Calculations on KYO2 (P6_3/mmc, No. 194) with r2SCAN yield a cell length a of 3.451 angstrom, a cell length c of 12.42 angstrom, a density of 4.147 g/cm³ and an average nearest-neighbor distance of 2.425 angstrom.

In experiments on BN (r-BN, R3m) at ambient pressure, a = 2.504, c = 10 Å (298 K, X-ray structural analysis) and the density is 2.29 g/cm³. With r²SCAN+rVV10, we obtain for r-BN (R3m, No. 160) (at 1.5 GPa) a cell length a of 2.499 angstrom, a cell length c of 9.387 angstrom, a density of 2.436 g/cm³, an average nearest-neighbor distance of 1.443 angstrom, a minimum first-shell distance around N of 1.443 angstrom and a longest N bond length in the first coordination shell of 1.443 angstrom.

Calculations on In3GaAlP5 (Cm, No. 8) (at 4 GPa) with HSE06 yield a cell length a of 13.22 angstrom, a cell length b of 3.977 angstrom, a cell length c of 9.766 angstrom, a density of 4.427 g/cm³ and an average nearest-neighbor distance of 2.385 angstrom.

Calculations on BaMgAu (P4/nmm, No. 129) with r2SCAN yield a cell length a of 4.463 angstrom, a cell length c of 9.254 angstrom, a density of 6.462 g/cm³ and an average nearest-neighbor distance of 3.009 angstrom.